Simulation summary

trigonal VMn3Ga2C2 (vanadium manganese gallium carbide) (No. 156)
functional: DFT-PBEsol
density of states N(E) averaged over approximately EF ± 0.2 eV: 0.581 states/eV per atom
spin polarisation of the electronic states near the Fermi level: -12.11 %
modulus of rigidity (Hill average): 111.1 GPa
isotropic Young's modulus in the Voigt–Reuss–Hill (VRH) scheme: 279.6 GPa
elastic modulus C11: 325.9 GPa
elastic modulus C12: 113.1 GPa